Formula & Symmetry & Case & Functional & Remark & Average electron effective mass [m_e] \\
\hline
Sr$_{4}$PoS$_{3}$ & No. 221 & - & HSE & - & 0.38 \\
Ge$_{4}$SSe$_{3}$ & No. 36 & - & rev-vdW-DF2 & - & 0.25 \\
LiNbO3-type MgTiO3 & R3c & - & LDA+U & - & 1.59 \\
manganese beryllium telluride Mn$_{5}$BeTe$_{6}$ & No. 8 & - & r²SCAN & not the ground state; doubtful & 2.14 \\
MgZn2HgSe2Te2 & Pm & - & GGA-PBEsol & - & 0.06 \\
CaZrAsPO$_{8}$ & No. 8 & - & GGA-PBEsol & - & 1.12 \\
strontium tin titanium oxide Sr$_{2}$SnTiO$_{6}$ & No. 225 & - & GGA-PBEsol & doubtful & 3.04 \\
bismuth lanthanum aluminum oxide Bi$_{2}$LaAlO$_{6}$ & No. 146 & - & r²SCAN & - & 0.79 \\
HgGaTeI & No. 156 & two-dimensional (2D) nanosheet, 3-layer & HSEsol & - & 0.13 \\
Sr3AsP & P3m1 & - & GGA-PBEsol & - & 0.44 \\
MnS$_{6}$F$_{2}$ & No. 12 & - & HSE12s & not the ground state & 1.03 \\
Lu$_{2}$O$_{2}$Se & No. 194 & - & SCAN+rVV10 & - & 0.39 \\